fourth intermediate in the aqueous cleavage of the Si-N bond of Si(NHSiH3)(NH2)2-NHSiH3 (a cluster model of silicon nitride) by two HF, 3 further explicit waters, etchant at 1 mol/L, its parts already together, associative path; at this point: adduct by ωB97M-V/SMD//B3LYP-D4 -> WBI(Si–N_leaving) 0.49, intrinsic atomic orbital (IAO) charge on the Si center 1.80 e, IAO charge on the leaving N -0.95 e